{"formula": "trigonal Pd₃V₂S₈", "sg": "P3̄m1", "case": "electrons in the conduction band", "xc": "r²SCAN with spin–orbit coupling", "remark": "The undoped crystal's own electrons and holes change the coefficient by 10 μV/K or more up to 10¹⁸ per cm³ at 900 K, and the second set's often at heavier doping and lower temperature too. Those values hang on the gap, and on giving electrons and holes the same relaxation time. r2SCAN usually makes a gap too narrow. HSE06 gives these bands a gap of 1.71 eV", "thermoelectric power at 600 K and a carrier density of 1e+18 cm⁻³ [μV/K]": -647, "thermoelectric power at 600 K and a carrier density of 1e+19 cm⁻³ [μV/K]": -450, "thermoelectric power at 600 K and a carrier density of 1e+20 cm⁻³ [μV/K]": -256, "thermoelectric power at 600 K and a carrier density of 1e+21 cm⁻³ [μV/K]": -88}